* amorphous Al2O3 with 7.2 OH per nm², reaction O-H* + SiMe2(nBu)(NMe2) → O-SiMe2(nBu)* + HNMe2 (SiMe2(nBu)(NMe2) = butyl(dimethylamino)dimethylsilane), 2.22 nm² cell, gas at 10 Pa: transition-state theory on r²SCAN+rVV10 (remark: not checked against measurements; one patch of a glass that a learned potential made; the slab has a lower form) Arrhenius activation energy for desorption of the gaseous product at 250 °C 0.31 eV, log10 of the prefactor of desorption of the gaseous product in s⁻¹ at 250 °C 15.5, log10[k_des(product) (s⁻¹)] at 250 °C 12.5